Computed values

Calculations on Ag2BaGeSSe3 (space group Cm) (+0.75% biaxial strain in the (010) plane) with r2SCAN yield a longest distance from Ag to its first shell of neighbours of 2.734 Å and a strain normal to the (010) plane of -0.602 %.
With r2SCAN, we obtain for AgAuLa2Mg4 (space group Amm2) a longest distance from Ag to its first shell of neighbours of 3.265 Å.
Calculations on AgO7ScV2 (space group C2) (-1.6% uniaxial strain along [100]) with HSE06 yield a longest distance from Ag to its first shell of neighbours of 2.392 Å and a mean transverse strain of 0.617 %.
With r2SCAN, we obtain for AgCu5Ni2 (space group Pmm2) (-3% uniaxial strain along [100]) a longest distance from Ag to its first shell of neighbours of 2.771 Å and a mean transverse strain of 1.089 %.
Calculations on AgAl5IrY (space group C2/m) (+2% uniaxial strain along [010]) with r2SCAN yield a longest distance from Ag to its first shell of neighbours of 2.766 Å and a mean transverse strain of -0.649 %.
With r2SCAN, we obtain for AgGePd2Si2Y3 (space group Amm2) a longest distance from Ag to its first shell of neighbours of 3.258 Å.
With r2SCAN, we obtain for AgBaSe3Y (space group Cmcm) a longest distance from Ag to its first shell of neighbours of 2.645 Å.
Calculations on AgC2N3 (space group Pnma) (+3% biaxial strain in the (001) plane) with r2SCAN yield a longest distance from Ag to its first shell of neighbours of 2.077 Å and a strain normal to the (001) plane of -3.195 %.